[DFT-r2SCAN] FeCo6Ni2, (001) film, about 10 Å thick (on the ordered crystal's own axes), with Pt for the outermost Co: net magnetization = 1.38 μ_B/atom
[PET-MAD-S 1.6+D3(BJ) (machine-learned potential)] As2Se3 [P-3m1], sheet, 1 layer: cleavage energy E_cl = 0.35 J/m^2
[revTPSS] Ru₅Ta₂V [Pbam, #55], titanium incorporated on the vanadium sublattice (Ti_V), 1/4 substitution (remark: doubtful: it includes the strain energy of another functional's geometry): ΔE_sub = -0.59 eV
[DFT-HSE06] ruthenium, substitutional iron atom (Fe_Ru), 1/36 substitution: N(E) within ~0.4 eV of E_F = 0.597 states/eV per atom, degree of spin polarisation around E_F = -0.10 %, total spin moment per cell = 2.024 μ_B, max. atomic spin moment m_s = 3.441 μ_B
[r2SCAN+rVV10] Mn₄NbZr [P3̄m1, #164]: N(E) within ~0.4 eV of E_F = 0.743 states/eV per atom, degree of spin polarisation around E_F = -9.53 %, max. atomic spin moment m_s = 3.432 μ_B
[BEEF-vdW] Cu₈In₃Sn [Cm, #8], neutral copper-site vacancy (V_Cu) (site 1 of 4), relative to the pure elements, supercell of 36 atoms (remark: doubtful: it includes the strain energy of another functional's geometry): formation enthalpy = 0.52 eV
[PET-OMAD-S (machine-learned potential)] SSc₂Te [R3m, #160]: bulk elastic modulus = 84 GPa
[DFT (LDA)] BaCaZn [P4/nmm], (101) surface, 11.1 Å film (remark: doubtful: it includes the strain energy of another functional's geometry): E_surf = 0.85 J/m^2
[r2SCAN+D3(BJ)] wurtz-stannite copper zinc silicon sulfide, tungsten incorporated on the silicon sublattice (W_Si), 1/4 substitution: calculated max. energy gap near E_F = 0.817 eV, calculated electronic gap between occupied and empty levels = 0.817 eV [observed: undoped Cu2ZnSiS4 (orthorhombic, wurtzite-derived, Pmn21): band gap 3.25 eV]
[DFT-r2SCAN] Ge₂Pt₇Zr [Fmmm, #69], copper incorporated on the platinum sublattice (Cu_Pt) (10-fold site), 1/21 substitution: cell parameter a = 5.669 Å, unit-cell parameter b = 5.675 Å, c lattice constant = 20.39 Å, mean dopant–neighbour distance over the 10 closest atoms = 2.749 Å, lattice volume change on a per-atom basis = -0.331 %
[HLE17] gallium(II) sulfide [R3̄m, #166], titanium incorporated on the gallium sublattice (Ti_Ga), with 12.5% titanium: total spin moment per cell = 1 μ_B, max. atomic spin moment m_s = 0.989 μ_B
[DFT-HSE06] Ga₂MgPtSr [Imm2, #44], (100) surface, 8.7 Å thick (remark: doubtful: it includes the strain energy of another functional's geometry): E_surf = 0.95 J/m^2
[DFT-r2SCAN] MgSc3Au2 [P4/mmm], (101) surface, 13.0 Å film: E_surf = 1.39 J/m^2
[DFT-PBEsol] CuLa₃ [Pnma, #62], (100) surface, 10.5 Å thick: E_surf = 0.93 J/m^2
[DFT-r2SCAN] 8H-silicon carbide, oxygen incorporated on the carbon sublattice (O_C) (site 3 of 4), with 3.12% oxygen: cell parameter a = 3.084 Å, c lattice constant = 20.15 Å, mean dopant–neighbour distance over the 4 closest atoms = 2.144 Å, lattice volume change on a per-atom basis = 0.363 %
[mBEEF] Ge₂HfTa₂Zr [I4mm, #107]: N(E) within ~0.4 eV of E_F = 0.482 states/eV per atom
[DFT-PBEsol] Zn2OS [I-42d], (110) surface, 8.7 Å film: E_surf = 0.67 J/m^2
[DFT-HSE06] Pd₄Sb₄Zr₃ [I4̄2m, #121], neutral zirconium-on-antimony antisite (Zr_Sb) (site 1 of 2), relative to the pure elements, supercell of 33 atoms (remark: doubtful: it includes the strain energy of another functional's geometry): formation enthalpy = 4.01 eV
[DD-r2SCANH] Al₃GaSb₄ [Pmm2, #25], neutral antimony-on-aluminum antisite (Sb_Al) (site 2 of 2), cell size N_atoms = 32 (remark: doubtful): calculated max. energy gap near E_F = 0.483 eV
[MACE-MPA-0 (machine-learned potential)] PdNiGe2 [P21/m]: lowest optical phonon frequency at Γ (imaginary shown as negative) = 81.99 cm⁻¹
[DFT-r2SCAN] Ga6Al2As7Sb [Cm]: directional harmonic mean hole mass ⟨1/m_h*⟩⁻¹ = 0.177 m0
[DFT-r2SCAN] HfO₆PtSr₂ [C2/m, #12], bismuth incorporated on the hafnium sublattice (Bi_Hf), 1/4 substitution: cell parameter a = 9.861 Å, unit-cell parameter b = 5.683 Å, c lattice constant = 5.771 Å, mean dopant–neighbour distance over the 6 closest atoms = 2.175 Å, lattice volume change on a per-atom basis = 1.892 %
[DFT-r2SCAN] ScSe₈Zr₄ [R3̄m, #166], neutral zirconium-site vacancy (V_Zr) (site 2 of 2), relative to the pure elements, supercell of 26 atoms: formation enthalpy = 4.57 eV
[DFT-HSE06] Zn4SSe3 [P3m1], (11-20) surface, 7.9 Å film: average nearest-neighbor distance = 2.365 Å, vertical distance between the film's topmost and bottommost nuclei = 6.397 Å, minimum nearest-neighbour distance = 2.255 Å
[optB88-vdW] Si₂Sn [Pm, #6], neutral silicon-site vacancy (V_Si) (site 3 of 8), Sn-rich environment, 24 atoms per supercell: formation enthalpy = 1.66 eV
[DFT-r2SCAN] Ca₂O₃Zn [Immm, #71], (001) surface, 14.5 Å thick: ionization potential (IP) = 2.93 eV
[SCAN+rVV10] TiTaIr2Co4 [P4mm], Ru substituting for Ir, 1 in 8: N(E) within ~0.4 eV of E_F = 0.827 states/eV per atom
[DFT-HSE06] MoPt2-type Pt₂W, sodium incorporated on the tungsten sublattice (Na_W), 1/9 substitution: N(E) within ~0.4 eV of E_F = 0.392 states/eV per atom
[r2SCAN+D3(BJ)-ATM] Cu₃Pt [R3̄m, #166], (112̄0) surface, 6.6 Å thick: calculated electronic band gap = 0.00 eV [observed: bulk Cu3Pt (disordered fcc (A1), Fm-3m): band gap 0 eV (metallic, no gap)]
[DFT-r2SCAN] silver aluminum telluride [I4̄2d, #122], gadolinium incorporated on the silver sublattice (Gd_Ag), 1/10 substitution (remark: doubtful): total spin moment per cell = 8.75 μ_B, max. atomic spin moment m_s = 7.216 μ_B
[HSE12s] NiAs-type nickel polonide, (101̄0) surface, 3.6 Å thick: calculated electronic band gap = 0.00 eV
[optB88-vdW] Ag₄LuO₈Sc [I4̄, #82] (remark: doubtful: it includes the strain energy of another functional's geometry): ΔE_f = -1.54 eV per atom